DFT results

r2SCAN shifted to the HSE06 gap predicts that monoclinic PbAc₂MgO₆ (P2₁/c) has a refractive index at 589 nm (at 17° from c) of 2.11, a refractive index at 589 nm (along b) of 2.12 and a refractive index at 589 nm (at 18° from a) of 2.14.
r2SCAN+rVV10 shifted to the HSE06 gap predicts that trigonal InGaZrBr₆ (P3̄1c) has a refractive index at 589 nm (across c) of 2.74 and a refractive index at 589 nm (along c) of 2.36.
r2SCAN shifted to the HSE06 gap gives tetragonal double perovskite Sr₂GaSbO₆ a refractive index at 589 nm (across c) of 1.96 and a refractive index at 589 nm (along c) of 1.97.
r2SCAN+rVV10 shifted to the HSE06 gap predicts that orthorhombic C₅H₈N₂S (Cmcm) has a refractive index at 589 nm (along a) of 1.84, a refractive index at 589 nm (along b) of 2.01 and a refractive index at 589 nm (along c) of 1.61.
r2SCAN+U shifted to the HSE06 gap gives rhombohedral Ba₄NiO₆ (R3̄c) a refractive index at 589 nm (across c) of 2.40 and a refractive index at 589 nm (along c) of 2.42.
r2SCAN+U shifted to the HSE06 gap gives orthorhombic lanthanum ferrite (Imma) a refractive index at 589 nm (along a) of 2.31, a refractive index at 589 nm (along b) of 2.30 and a refractive index at 589 nm (along c) of 2.36.
r2SCAN shifted to the HSE06 gap predicts that Ba2SrZr2O7 (I4/mmm) has a refractive index at 589 nm (across c) of 2.00 and a refractive index at 589 nm (along c) of 2.04.
r2SCAN shifted to the HSE06 gap predicts that tetragonal KTl₂NpF₈ (I4̄m2) has a refractive index at 589 nm (across c) of 2.03 and a refractive index at 589 nm (along c) of 2.14.
r2SCAN+rVV10 shifted to the HSE06 gap predicts that orthorhombic KMnPuSe₃ (Cmcm) has a refractive index at 589 nm (along a) of 2.43, a refractive index at 589 nm (along b) of 2.20 and a refractive index at 589 nm (along c) of 2.51.
r2SCAN shifted to the HSE06 gap+SOC gives Cs2TlSbF6 (R3) a refractive index at 589 nm (across c) of 1.72 and a refractive index at 589 nm (along c) of 1.69.
r2SCAN shifted to the HSE06 gap predicts that orthorhombic YMoN₃ (Ama2) has a refractive index at 589 nm (along a) of 3.08, a refractive index at 589 nm (along b) of 2.90 and a refractive index at 589 nm (along c) of 2.99.
r2SCAN+rVV10 shifted to the HSE06 gap predicts that orthorhombic BaSrMgSbP (Cmc2₁) has a refractive index at 589 nm (along a) of 3.11, a refractive index at 589 nm (along b) of 3.50 and a refractive index at 589 nm (along c) of 3.55.
r2SCAN+rVV10 shifted to the HSE06 gap gives HfHSBr (R3m) a refractive index at 589 nm (across c) of 2.79 and a refractive index at 589 nm (along c) of 2.53.
r2SCAN+U shifted to the HSE06 gap gives monoclinic Na₃Mn₂PuO₆ (C2/m) a refractive index at 589 nm (at 28° from a) of 1.69, a refractive index at 589 nm (nearly perpendicular to the ab plane) of 1.92 and a refractive index at 589 nm (at 29° from b) of 2.13.
r2SCAN+rVV10 shifted to the HSE06 gap predicts that BaZrH2Cl8 (P-1) has a refractive index at 589 nm (at 32° from a) of 1.75, a refractive index at 589 nm (at 27° from b) of 1.79 and a refractive index at 589 nm (at 19° from c) of 1.88.
r2SCAN+rVV10 shifted to the HSE06 gap predicts that Rb2GeP2 (Ibam) has a refractive index at 589 nm (along a) of 2.45, a refractive index at 589 nm (along b) of 2.55 and a refractive index at 589 nm (along c) of 2.90.